## OH-terminated α-cristobalite SiO₂(101) with 4.9 OH nm⁻² as single silanols, reaction O-SiH(NMe2)2* + H2O → O-Si(NMe2)2(OH)* + H2 (co-reactant's ligand exchange; following O-H* + SiH(NMe2)3 → O-SiH(NMe2)2* + HNMe2; the grafted Si is bonded to one O of the surface), 1.63 nm² surface cell
RPBE//r2SCAN+rVV10 results
remark: r2SCAN+rVV10 missed its lab check on barriers; a higher saddle may lie on the way
activation barrier (from the adsorbed state): 1.85 eV
transition-state energy (relative to the separated reactants): 1.49 eV
reverse barrier (from the adsorbed products): 1.60 eV

## Ge(111) with one H bonded to every outermost Ge atom, etch step (*Ge)3GeCl + H2O(g) → (*Ge)2GeCl(OH) + *GeH (H2O breaking the Ge-Ge back bond), surface unit cell of 1.25 nm²
r2SCAN+rVV10 results
remark: this method missed its lab check on barriers
activation barrier (from the adsorbed state): 2.16 eV
transition-state energy (relative to the separated reactants): 1.94 eV
reverse barrier: 1.18 eV